Sr2Rh3CuBi4 (P-4m2) was studied in r2SCAN+rVV10, where its bare intraband plasma frequency ħω_p equals 4.05 eV, its smallest eigenvalue of the unscreened plasma frequency tensor equals 2.95 eV, its first (lowest) plasmon energy equals 13.66 eV, its localized surface plasmon resonance quality factor −ε$_1$/ε$_2$ at 633 nm equals 0.38, its total solar absorptance of an opaque surface equals 43 % and its visible light transmission (VLT) through a 10 nm film equals 45 %.

Within r2SCAN meta-GGA, tetragonal Mg2Pd5ZnB2 (P4/mbm) is found to have a magnesium electric field gradient (V$_{zz}$) of -0.39 ×10²¹ V/m², a η$_Q$(Mg) of 0.82, an absolute value of the nuclear quadrupole coupling constant of magnesium of 1.88 MHz, a highest Mg NQR frequency of 0.511 MHz, a zinc electric field gradient (V$_{zz}$) of 1.05 ×10²¹ V/m² and a η$_Q$(Zn) of 0.00.